Task: estimate the r2SCAN result for a Mg_Hf-Mg_Hf pair in baddeleyite-type HfO₂ (charge -2).
Answer: Bader charge of Hf (one atom 4.4 Å from the defect's centre) 2.64 e